DFT results

crystal, space group, functional, result
cubic LaMgZnAl, F-43m, r²SCAN, mean Bader charge (La) 1.05 e; mean Bader charge (Mg) 1.46 e; mean Bader charge (Zn) -1.04 e; mean Bader charge (Al) -1.47 e
orthorhombic Ca4Pd3Ga, Pmm2, r²SCAN, mean Bader charge (Ca) 1.35 e; mean Bader charge (Pd) -1.49 e; mean Bader charge (Ga) -0.91 e
triclinic C7H13Br3OTe, P-1, r2SCAN+rVV10, mean Bader charge (C) -0.02 e; mean Bader charge (H) 0.08 e; mean Bader charge (O) -1.16 e; mean Bader charge (Te) 1.34 e; mean Bader charge (Br) -0.35 e
cubic Ca6Pb2N, Fm-3m, r²SCAN, mean Bader charge (Ca) 1.28 e; mean Bader charge (Pb) -2.57 e; mean Bader charge (N) -2.04 e
triclinic C10H4ClMnO4S, P-1, r2SCAN+rVV10, mean Bader charge (Mn) 1.08 e; mean Bader charge (H) 0.08 e; mean Bader charge (C) 0.39 e; mean Bader charge (O) -1.19 e; mean Bader charge (S) -0.28 e; mean Bader charge (Cl) -0.26 e
cubic V3Al2N, P4_132, r²SCAN, mean Bader charge (V) 0.71 e; mean Bader charge (N) -1.70 e
monoclinic CoTeO4, P2/m, r2SCAN+U+rVV10, mean Bader charge (Co) 1.43 e; mean Bader charge (Te) 3.30 e; mean Bader charge (O) -1.18 e
rhombohedral Co2CrTi3(PO4)6, R3, r2SCAN+U, mean Bader charge (Co) 1.52 e; mean Bader charge (Cr) 2.02 e; mean Bader charge (Ti) 2.38 e; mean Bader charge (P) 3.91 e; mean Bader charge (O) -1.48 e
hexagonal ErNiIn, P-62m, r²SCAN, mean Bader charge (Er) 1.49 e; mean Bader charge (Ni) -1.11 e; mean Bader charge (In) -0.38 e
monoclinic Y2In3PaTe6, C2/m, r2SCAN+rVV10, mean Bader charge (Y) 1.79 e; mean Bader charge (In) 0.56 e; mean Bader charge (Pa) 1.77 e; mean Bader charge (Te) -1.17 e
V3O2F6, P-1, r2SCAN+U, mean Bader charge (V) 2.17 e; mean Bader charge (O) -1.13 e; mean Bader charge (F) -0.71 e
tetragonal Pt6CuGa, P4/mmm, r²SCAN, mean Bader charge (Pt) -0.26 e; mean Bader charge (Cu) 0.50 e; mean Bader charge (Ga) 1.04 e